Computed values

We ran r2SCAN on an O atom (bonded to 2 In and 1 Ga; 3.21 Å from the defect) at interstitial H (charge -1; as a hydroxyl; nearest metals Ga at 2.5 Å, Zn at 2.5 Å, In at 2.6 Å, In at 2.6 Å and Zn at 3.3 Å) in a-InGaZnO4 obtained at a quenching rate of 3 K ps⁻¹ (remark: such values missed their lab check; a learned potential made the glass; it may ionize in a larger cell; metals trap two of the electrons, and in HSE06 such forms are almost never as stable as charge +1) and found that its oxygen-17 quadrupolar coupling C_Q is 4.36 MHz and its electric-field-gradient (EFG) asymmetry η is 0.33.
When an O atom (bonded to 1 In and 3 Zn; 3.60 Å from the defect) at an O vacancy holding one H (charge +1; as H on metal; the missing O was bonded to 2 In and 1 Ga; nearest metals In at 2.1 Å, In at 2.1 Å, Ga at 2.8 Å, Zn at 3.7 Å and Ga at 3.9 Å) in In-Ga-Zn oxide (amorphous, 2:1:1 metal atomic ratio) is calculated with LAK on r2SCAN geometries (remark: such values missed their lab check; a learned potential made the glass; includes a lasting rearrangement of the glass), the oxygen-17 quadrupolar coupling C_Q is 4.51 MHz.